First-principles data

BiY$_2$O$_2$ (space group I4/mmm, no. 139) was studied in DFT-r2SCAN, where its elongation of the equilibrium crystal shape equals 1, its flatness of the equilibrium crystal habit equals 1.02, its surface area fraction of the dominant form on the equilibrium crystal shape equals 42 %, its mean specific surface energy of the Wulff polyhedron equals 0.87 J/m^2, its formation energy E$_f$ of 5 nm NPs equals -2.801 eV per atom and its sphericity of the Wulff shape equals 0.92.

Within DFT-PBEsol, AlZr$_6$Te$_2$ (space group P$\bar{6}$2m, no. 189) is found to have a crystal density of 7.15 g/cm^3, an energy above the convex hull of competing phases of 12 meV per atom and a density of states at the Fermi energy of 0.90 per eV per atom.

rhombohedral ULu$_6$O$_{12}$ was studied in r²SCAN+rVV10, where its elongation of the equilibrium crystal shape equals 1, its flatness of the equilibrium crystal habit equals 1.24, its surface area fraction of the dominant form on the equilibrium crystal shape equals 47 %, its mean specific surface energy of the Wulff polyhedron equals 1.377 J/m^2, its formation energy E$_f$ of 5 nm NPs equals -3.696 eV per atom and its sphericity of the Wulff shape equals 0.88.

V$_4$NbTa$_3$O$_{20}$ (space group Pm, no. 6) was studied in DFT-r2SCAN, where its formation enthalpy equals -2.81 eV per atom.

Within DFT-r2SCAN, NiTi$_{16}$Si$_{31}$ (space group C2, no. 5) is found to have a formation enthalpy of -0.50 eV per atom.

AlMg$_2$AgS$_4$ (space group I$\bar{4}$2m, no. 121) was studied in G0W0 with spin-orbit coupling, where its calculated electronic band gap equals 4.07 eV.

YSeI (space group Pmmn, no. 59) was studied in the RPA on parting layers (on PBEsol's orbitals, with r²SCAN+rVV10's spacing and relaxation), where its RPA exfoliation energy equals 9.5 meV Å⁻².

Within DFT-r2SCAN, CeThCN (space group P4/mmm) is found to have a modulus of elasticity in shear of 78 GPa and a modulus of elasticity of 194 GPa.

The (116) surface of Hg4CdSe5 (space group I-4m2) was studied in r²SCAN+rVV10, where its surface energy equals 0.36 J/m^2.

MnGa35N36 (space group Cm) was studied in DFT-HSE06, where its calculated electronic band gap equals 1.43 eV.

Within r²SCANh, Mg16In7AlP8N32 (space group Cm) is found to have a calculated electronic band gap of 3.28 eV.

Within DFT-r2SCAN, C15 Be$_2$Cu is found to have a modulus of elasticity in shear of 141 GPa and a modulus of elasticity of 320 GPa.